{"formula": "V3Re4N5", "sg": "P-6m2", "xc": "r2SCAN", "bulk modulus B [GPa]": 390}
{"formula": "ordered Mg0.5Cd0.5Te0.75Se0.25", "sg": "C2", "xc": "r2SCAN+rVV10", "bulk modulus B [GPa]": 43}
{"formula": "Ta2OsIr4Pd", "sg": "P4/mmm", "xc": "r2SCAN", "bulk modulus B [GPa]": 330}
{"formula": "Al2SeO6", "sg": "P4_2/mnm", "xc": "r2SCAN", "bulk modulus B [GPa]": 232}
{"formula": "LiY6Mg22", "sg": "R3m", "xc": "r2SCAN", "bulk modulus B [GPa]": 42}
{"formula": "ordered In0.375Ga0.375Al0.25As", "sg": "I-43m", "xc": "r2SCAN+rVV10", "bulk modulus B [GPa]": 69}
{"formula": "Ba4Zn5As4O3", "sg": "Pmna", "xc": "r2SCAN", "bulk modulus B [GPa]": 56}
{"formula": "Co7AlO12", "sg": "R-3", "xc": "r2SCAN", "bulk modulus B [GPa]": 277}
{"formula": "HgZn4BeTe6", "sg": "Cm", "xc": "r2SCAN+rVV10", "bulk modulus B [GPa]": 51}
{"formula": "TiSi2O6", "sg": "C2", "xc": "r2SCAN", "bulk modulus B [GPa]": 23}
{"formula": "La4Sn3", "sg": "I-43d", "xc": "r2SCAN", "bulk modulus B [GPa]": 48}
{"formula": "V2O5", "sg": "C2/m", "xc": "r2SCAN+D4", "bulk modulus B [GPa]": 46, "observed": "V2O5 (Pmmn): bulk modulus = 50 GPa"}
{"formula": "Ta12SnSe3", "sg": "P4mm", "xc": "r2SCAN+rVV10", "bulk modulus B [GPa]": 105}
{"formula": "Y4Sc3S8", "sg": "I4/mmm", "xc": "r2SCAN", "bulk modulus B [GPa]": 87}
{"formula": "Cu12Cd6Sn5MoTe17Se6Br", "sg": "P1", "xc": "r2SCAN+rVV10", "bulk modulus B [GPa]": 49}
{"formula": "SrHgTe2", "sg": "I4/mcm", "xc": "r2SCAN+rVV10", "bulk modulus B [GPa]": 40}